Calculated properties

ZrSi₂O₆ in P3̄1m, on the lattice of ZrGe2O6
functional: revPBE0
theoretical band gap: 5.69 eV

Pb₂GeSiSe₈ in C2/m
functional: DFT-PBEsol
theoretical band gap: 0.00 eV

InB₃Sb₄ in Cm
functional: HISS
remark: doubtful
theoretical band gap: 0.26 eV

ilmenite cadmium metastannate in R3̄
functional: WC
theoretical band gap: 0.99 eV
measured: band gap 3.07 eV (ilmenite)

Rh5Co in P4/mmm
functional: PBEsol+SOC
theoretical band gap: 0.00 eV

Sr2GaAl7 in P-4m2
functional: DFT-PBEsol
theoretical band gap: 0.00 eV

MnP-type palladium monosilicide, -3.6% uniaxial strain along [001]
functional: hybrid DFT (HSE06)
theoretical band gap: 0.00 eV
measured: unstrained PdSi (B31, Pnma): band gap 0 eV (a metal, no gap)

HfSSe in P3m1
functional: HISS
theoretical band gap: 1.01 eV

lead sulphide (PbS) in P2₁/m, at 6 GPa
functional: hybrid DFT (HSE06)
theoretical band gap: 0.77 eV
measured: PbS (phase not stated) at ambient pressure: band gap 0.41 eV (bulk crystal)

ScRb₂Cl₅ in P4/mmm
functional: r2SCAN+D3(BJ)-ATM+SOC
theoretical band gap: 3.75 eV

ZnCaP in C2/m, +1% uniaxial strain along [010]
functional: HSE12s
theoretical band gap: 1.13 eV

Cu₂TeI₆ in R3̄
functional: HSE06+D3(BJ)
theoretical band gap: 2.02 eV

B7NAs6 in I-4m2
functional: DD-RSH-CAM
theoretical band gap: 0.97 eV

Al₅GaP₆ in P4̄m2, at 3 GPa
functional: GW (G0W0@HSE06)
theoretical band gap: 2.42 eV

Rb2SnHg2Te4 in C2/m
functional: hybrid DFT (HSE06)
theoretical band gap: 0.80 eV

Mg₄S₂SeTe in Cm
functional: HSE12s+SOC
theoretical band gap: 1.70 eV